Computed values

According to HSE06, CaPa(PO4)2 [P-1] has a maximum absolute local magnetic moment on Pa (atomic-sphere integration) of 0.84 μ_B.

At the HSE06 level, CrO(PO4) [Pnma] shows a maximum absolute local magnetic moment on Cr (atomic-sphere integration) of 0.85 μ_B and a maximum absolute local magnetic moment on O (atomic-sphere integration) of 0.21 μ_B.

At the HSE06 level, Ra4YIr3O12 [R-3m] shows a maximum absolute local magnetic moment on Ir (atomic-sphere integration) of 0.65 μ_B and a maximum absolute local magnetic moment on O (atomic-sphere integration) of 0.13 μ_B.

According to HSE06, BaBi4Cu3O12 [Im-3] has a maximum absolute local magnetic moment on Cu (atomic-sphere integration) of 0.69 μ_B.

According to HSE06, AgBiMnCl6 [P-31c] has a maximum absolute local magnetic moment on Mn (atomic-sphere integration) of 4.50 μ_B.

At the HSE06 level, NiAuO2 [R-3m] shows a maximum absolute local magnetic moment on Ni (atomic-sphere integration) of 1.41 μ_B and a maximum absolute local magnetic moment on Au (atomic-sphere integration) of 0.23 μ_B.

According to HSE06, Fr2SbF8 [C2/m] has a maximum absolute local magnetic moment on F (atomic-sphere integration) of 0.48 μ_B.

According to HSE06, Rb2Ni(SO4)2·6H2O [P2_1/c] has a maximum absolute local magnetic moment on Ni (atomic-sphere integration) of 1.74 μ_B.

At the HSE06 level, FeAgSb6 [C2/m] shows a maximum absolute local magnetic moment on Fe (atomic-sphere integration) of 2.16 μ_B.

At the HSE06 level, CsIr(PO4)2 [C2/m] shows a maximum absolute local magnetic moment on Ir (atomic-sphere integration) of 0.84 μ_B.

According to HSE06, KAg2(SeO3)2 [P-1] has a maximum absolute local magnetic moment on Ag (atomic-sphere integration) of 0.23 μ_B and a maximum absolute local magnetic moment on O (atomic-sphere integration) of 0.16 μ_B.

At the HSE06 level, K2Fe(SO4)2·6H2O [P21/c] shows a maximum absolute local magnetic moment on Fe (atomic-sphere integration) of 3.47 μ_B.

According to HSE06, La4MnSi3O13 [P6_3] has a maximum absolute local magnetic moment on Mn (atomic-sphere integration) of 4.35 μ_B.

According to HSE06, Cu3CrF8 [C2] has a maximum absolute local magnetic moment on Cr (atomic-sphere integration) of 2.41 μ_B and a maximum absolute local magnetic moment on Cu (atomic-sphere integration) of 0.81 μ_B.

According to HSE06, Rb3VCl7 [P4/mbm] has a maximum absolute local magnetic moment on V (atomic-sphere integration) of 0.94 μ_B.

At the HSE06 level, Mg2VWO6 [P1] shows a maximum absolute local magnetic moment on V (atomic-sphere integration) of 1.55 μ_B and a maximum absolute local magnetic moment on W (atomic-sphere integration) of 0.41 μ_B.

According to HSE06, Ni2FeO2(BO3) [Pbam] has a maximum absolute local magnetic moment on Fe (atomic-sphere integration) of 4.01 μ_B, a maximum absolute local magnetic moment on Ni (atomic-sphere integration) of 1.72 μ_B and a maximum absolute local magnetic moment on O (atomic-sphere integration) of 0.25 μ_B.

At the HSE06 level, Li6MnFe(CO3)2(PO4)2 [Pm] shows a maximum absolute local magnetic moment on Mn (atomic-sphere integration) of 4.16 μ_B and a maximum absolute local magnetic moment on Fe (atomic-sphere integration) of 3.44 μ_B.

At the HSE06 level, Ag2CrF6 [P4_2/mnm] shows a maximum absolute local magnetic moment on Cr (atomic-sphere integration) of 2.34 μ_B and a maximum absolute local magnetic moment on Ag (atomic-sphere integration) of 0.32 μ_B.

At the HSE06 level, Cs9Fe2O8 [C2/c] shows a maximum absolute local magnetic moment on Fe (atomic-sphere integration) of 3.52 μ_B and a maximum absolute local magnetic moment on O (atomic-sphere integration) of 0.13 μ_B.

At the HSE06 level, Cs2MnP4O12 [P2_1/c] shows a maximum absolute local magnetic moment on Mn (atomic-sphere integration) of 4.33 μ_B.

According to HSE06, Ba3Fe2Ga2Al2O12 [P2_1] has a maximum absolute local magnetic moment on Fe (atomic-sphere integration) of 3.80 μ_B and a maximum absolute local magnetic moment on O (atomic-sphere integration) of 0.16 μ_B.

According to HSE06, SrAg2CrF8 [P2/m] has a maximum absolute local magnetic moment on Cr (atomic-sphere integration) of 2.42 μ_B, a maximum absolute local magnetic moment on Ag (atomic-sphere integration) of 0.33 μ_B and a maximum absolute local magnetic moment on F (atomic-sphere integration) of 0.12 μ_B.

At the HSE06 level, Nd3IrO7 [P21/c] (remark: 4f moments left out) shows a maximum absolute local magnetic moment on Ir (atomic-sphere integration) of 0.87 μ_B and a maximum absolute local magnetic moment on O (atomic-sphere integration) of 0.25 μ_B.

At the HSE06 level, Ba4NdMn3O12 [R-3m] (remark: 4f moments left out) shows a maximum absolute local magnetic moment on Mn (atomic-sphere integration) of 2.58 μ_B.

According to HSE06, CoGa2IrO8 [Cmmm] has a maximum absolute local magnetic moment on Co (atomic-sphere integration) of 0.82 μ_B, a maximum absolute local magnetic moment on Ir (atomic-sphere integration) of 0.33 μ_B and a maximum absolute local magnetic moment on O (atomic-sphere integration) of 0.11 μ_B.

According to HSE06, CsTl2WBr8 [P2/m] has a maximum absolute local magnetic moment on W (atomic-sphere integration) of 0.85 μ_B.

At the HSE06 level, Ba3SrY8Cu4O20 [Pm] shows a maximum absolute local magnetic moment on Cu (atomic-sphere integration) of 0.71 μ_B.

At the HSE06 level, ZnGaVO4 [C2/m] shows a maximum absolute local magnetic moment on V (atomic-sphere integration) of 1.55 μ_B.

At the HSE06 level, Ba2CuTeO6 [C2/m] shows a maximum absolute local magnetic moment on Cu (atomic-sphere integration) of 0.74 μ_B.

At the HSE06 level, MnUO4 [Cmmm] shows a maximum absolute local magnetic moment on Mn (atomic-sphere integration) of 4.16 μ_B and a maximum absolute local magnetic moment on U (atomic-sphere integration) of 0.14 μ_B. In experiments on MnUO4 (Imma), the ordered moment is 4.9 μB (for Mn, neutron diffraction).

According to HSE06, Ca4Mg4O(PO4)4F3 [C2] has a maximum absolute local magnetic moment on O (atomic-sphere integration) of 0.76 μ_B.